Computed values

Within r²SCAN, a •Si≡C3 center with H added close to the interface of SiO₂ with (1-100)-oriented 4H-SiC (0.4 Å into the 4H-SiC from interface 2) (remark: one site in one model; one charge is only metastable; a lower structure may be missing; the defect moves or rebonds away from this site; the same calculation in HSE06 missed its lab check) is found to have a (+1/0) charge transition level above the VBM of 4H-SiC of -0.11 eV.